Computed values

Task: estimate the GGA-PBEsol result for hexagonal barium zirconium selenide (r2SCAN-relaxed structure) (remark: without dispersion, so weakly bound layers or chains may lie too far apart; its Fermi surface is small, so slight doping could change this greatly; it has a gap, or nearly one, in some functional, so may be no metal).
Answer: ⟨v$_F$⟩ 2.23 ×10⁵ m/s

Q: What does transition-state theory on r2SCAN+rVV10 give for phenylphosphonic acid adsorbed on bare Ru(0001) (1.01 nm² cell)?
A: The Arrhenius desorption activation energy of the intact molecule at 250 °C is 3.89 eV, the log10 of the pre-exponential for desorption of the adsorbed molecule without reaction, in s⁻¹, at 250 °C is 19.5, the log10 of the first-order rate constant for molecular desorption in s⁻¹ at 150 °C is -26.9, the log10 of the first-order rate constant for molecular desorption in s⁻¹ at 250 °C is -18.0, the log10 of the first-order rate constant for molecular desorption in s⁻¹ at 350 °C is -12.0 and the log10 of the first-order rate constant for molecular desorption in s⁻¹ at 450 °C is -7.7.

Task: estimate the r²SCAN result for Mn on Mo's site at the stacking fault on (110) in MoSi2 (I4/mmm) (with a shift of 1/4[1-11]).
Answer: Bader charge of Mn at the site nearest the fault plane 0.12 e, d$_{min}$(Mn–X) at the site nearest the fault plane, X = any neighboring atom 2.527 Å, Bader charge of Mn far from the fault 0.23 e, distance between Mn and its closest neighboring atom, far from the fault 2.553 Å and defect relaxation volume away from the fault, in the bulk-like region -4.3 Å^3

Task: estimate the r²SCAN result for an In atom (bonded to 5 O; 3.21 Å from the defect) at interstitial H (charge -1; as H on metal; nearest metals In at 1.8 Å, Ga at 2.7 Å, Ga at 2.7 Å, Zn at 2.8 Å and Zn at 2.9 Å) in amorphous In-Ga-Zn oxide (In:Ga:Zn = 1:3:2) (remark: not checked against measurements; a learned potential made the glass; usually not the lowest form at this charge; without the cell's charged background, about 0.2 eV higher per unit of positive charge; with the core hole its sign may differ).
Answer: initial-state chemical shift of the In 1s binding energy from its mean in the defect-free film 0.36 eV and defect-induced initial-state shift in the In 1s binding energy of the same atom 0.04 eV

Q: What does r2SCAN on HSE06 geometries give for a complex of the vacancy and a H interstitial defect in diamond cubic silicon (Fd$\bar{3}$m) (charge -1, spin 1, about C3v symmetry, nucleus: Si with 4 Si at 2.36 to 2.37 Å, 2.37 Å from the atom with the most spin, mean of 6 alike) (remark: the ground state is unsure; the isotropic part lacks core polarization)?
A: The ²⁹Si a$_{iso}$ is -11.5 MHz and the axial component b of the ²⁹Si hyperfine tensor (A∥ = a + 2b) is -2.17 MHz.

Q: What does PBEsol on rescaled r2SCAN geometries give for a free-standing (110) nanofilm (thickness 0.81 nm) of nickel monoaluminide (Pm$\bar{3}$m) (4 monolayers, 300 K, transport along [001]) (remark: not checked against measurements)?
A: The ballistic conductance per unit width at E − E$_F$ = -0.2 eV is 11.0 G₀/nm, the ballistic conductance per unit width at E − E$_F$ = -0.1 eV is 11.0 G₀/nm, the ballistic conductance per unit width at E − E$_F$ = +0.1 eV is 10.2 G₀/nm and the ballistic conductance per unit width at E − E$_F$ = +0.2 eV is 10.0 G₀/nm.

Task: estimate the r²SCAN result for N on S's site in 2H-MoS2 (P63/mmc) (2H polytype, at the measured lattice, charge 0, C3v symmetry, atom: the defect's N, with 3 Mo as neighbours).
Answer: ω$_E$ (stiffest axis, all other atoms clamped) 566 1/cm, Einstein-oscillator wavenumber ν̃_E for one atom vibrating along its second-stiffest axis in an otherwise rigid lattice 545 1/cm and Einstein-oscillator wavenumber ν̃_E for one atom vibrating along its axis of smallest force constant in an otherwise rigid lattice 538 1/cm

Task: estimate the ωB97M-V//ωB97X-D3(BJ) result for gaseous Zr(NH2)(NMe2) (name: amido(dimethylamido)zirconium) (remark: not checked against measurements; a ground state's spin is unsure; spin-contaminated).
Answer: adiabatic ionisation energy 5.67 eV, vertical first electron affinity 0.30 eV and adiabatic electron affinity (AEA) 0.45 eV